## Ti4C2GeSn in P-6m2, In substituting for Sn, 1 in 4
DFT-PBEsol results
substitution energy: 0.13 eV

## hexagonal UReB₃ in P6₃/mmc, #194, substitutional Sr on the U site, substitution level 1/6
SCAN+rVV10 results
density of states within about 0.4 eV of the Fermi level: 0.464 states/eV per atom

## monoclinic PtPdZn₄ (110) in C2/m, #12, t_film = 13.4 Å
N12 results
remark: doubtful: it includes the strain energy of another functional's geometry
surface energy: 1.34 J/m²

## triclinic SrSi₇P₁₀ in P1, #1
DFT-PBEsol results
bulk modulus: 55 GPa

## tetragonal Rh₄Pt₅Zn in P4/mmm, #123
DFT-PBEsol results
lowest optical phonon at the zone centre (negative if imaginary): 41.95 cm⁻¹

## tetragonal RhGa₄ (001) in P4̄2₁c, #114, t_film = 9.7 Å
SCAN results
remark: doubtful: it includes the strain energy of another functional's geometry
surface energy: 1.12 J/m²

## SnHfSe3 in P21/m, sheet, 1 layer
rVV10 results
formation energy: -0.82 eV per atom

## Hf2PdSi2 in P4/mbm, Ti substituting for Hf, 1 in 12
SG4 results
density of states within about 0.4 eV of the Fermi level: 0.365 states/eV per atom